{"formula": "La2ScZrAs4", "sg": "P2/m", "case": "neutral La-site vacancy (site 1 of 2), 32-atom cell, from the pure elements", "xc": "BEEF-vdW", "remark": "doubtful: it includes the strain energy of another functional's geometry", "E_f [eV]": 4.04}
{"formula": "pentacopper silicide", "sg": "Cm", "case": "neutral Cu-site vacancy (site 1 of 5), 36-atom cell, Cu-rich", "xc": "r2SCAN+D3(BJ)", "E_f [eV]": 0.84}
{"formula": "InGa6AlSb8", "sg": "P1", "case": "neutral Ga-site vacancy (site 5 of 6), 32-atom cell, from the pure elements", "xc": "DFT-HSE06", "remark": "doubtful: it includes the strain energy of another functional's geometry", "E_f [eV]": 3.04}
{"formula": "Ba8Mg", "sg": "I4/mmm", "case": "neutral Ba-site vacancy (next to 13 Ba and 1 Mg), 27-atom cell, Mg-rich", "xc": "PET-OMat-S (machine-learned potential)", "E_f [eV]": 0.61}
{"formula": "BaMoSbO6", "sg": "P312", "case": "neutral Sb interstitial, 27-atom cell, from the pure elements", "xc": "SCAN", "remark": "doubtful: it includes the strain energy of another functional's geometry", "E_f [eV]": 4.74}
{"formula": "Ti2TaW2N5", "sg": "P3m1", "case": "neutral Ta antisite on the W site (site 2 of 2), 40-atom cell, from the pure elements", "xc": "DFT-PBEsol", "E_f [eV]": -2.12}
{"formula": "Pb4SSe2Te", "sg": "R3m", "case": "neutral Pb-site vacancy (next to 6 Se), 32-atom cell, from the pure elements", "xc": "SevenNet-0 (machine-learned potential)", "E_f [eV]": 1.30}
{"formula": "Ru2GeSn", "sg": "P4/mmm", "case": "neutral Ru antisite on the Sn site, 32-atom cell, from the pure elements", "xc": "GAM", "remark": "doubtful: it includes the strain energy of another functional's geometry", "E_f [eV]": 1.61}
{"formula": "Sc6ZnAl5", "sg": "Cmmm", "case": "neutral Al-site vacancy (site 3 of 3), 36-atom cell, from the pure elements", "xc": "DFT-r2SCAN", "E_f [eV]": 1.77}
{"formula": "Li6AsSb", "sg": "P-6m2", "case": "neutral O interstitial defect, 24-atom cell, from the pure elements", "xc": "SevenNet-l3i5 (machine-learned potential)", "E_f [eV]": -2.57}
{"formula": "ZrSnS3Te", "sg": "P3m1", "case": "neutral S-site vacancy (site 2 of 3), 24-atom cell, from the pure elements", "xc": "DFT (LDA)", "remark": "doubtful: it includes the strain energy of another functional's geometry", "E_f [eV]": 1.87}
{"formula": "La2Pt4GaAl3", "sg": "P-4m2", "case": "neutral H interstitial defect, 40-atom cell, from the pure elements", "xc": "PET-MAD-S 1.6 (machine-learned potential)", "E_f [eV]": 0.01}
{"formula": "TaRhCu2", "sg": "I-4m2", "case": "neutral Ta-site vacancy, 36-atom cell, from the pure elements", "xc": "DFT-PBEsol", "E_f [eV]": 1.70}
{"formula": "MnFeSi", "sg": "P3m1", "case": "neutral Mn antisite on the Fe site (next to 2 Mn and 6 Si), 36-atom cell, from the pure elements", "xc": "DFT-r2SCAN", "remark": "not the ground state; doubtful", "E_f [eV]": -0.18}
{"formula": "NbMn8Ru3", "sg": "P3m1", "case": "neutral Ru antisite on the Mn site (site 2 of 4), 36-atom cell, from the pure elements", "xc": "AM05", "remark": "doubtful: it includes the strain energy of another functional's geometry", "E_f [eV]": 0.53}
{"formula": "CuCoCr4S8", "sg": "F-43m", "case": "neutral S-site vacancy (next to 1 Co and 3 Cr), 28-atom cell, from the pure elements", "xc": "rMS-RPBEl", "remark": "doubtful: it includes the strain energy of another functional's geometry", "E_f [eV]": 2.29}